Compound & Symmetry & Case & Method & Calculated E$_{gap}$ [eV] & measured \\
\hline
RbBrCl$_2$ & R$\bar{3}$m & +2% biaxial strain in the (0001) plane & RS-DDH & 5.1 & - \\
ScAgHfS$_4$ & Imma & -3% uniaxial strain along [010] & DD-PBE0 & 1.4 & - \\
Hg3CdS4 & Amm2 & - & DFT (PBEsol) & 0.0 & - \\
R-Nb$_2$O$_5$ & - & +2% biaxial strain in the (010) plane, other dimensions held & LAK & 3.1 & unstrained Nb2O5 (U3O8 type): band gap 3.3 eV \\
Ir$_7$Al$_3$ & C2/m & - & DFT (r2SCAN) & 0.0 & - \\
MoPt2Se5Te & Cm & - & hybrid DFT (HSE06) & 0.5 & - \\
SiAs$_2$O$_7$ & P6$_3$/m & - & hybrid DFT (HSE06) & 5.3 & - \\
BaSrNi$_2$Rh$_4$In$_8$ & P2/m & on the lattice of BaSrIr2Rh4In8 & hybrid DFT (HSE06) & 0.0 & - \\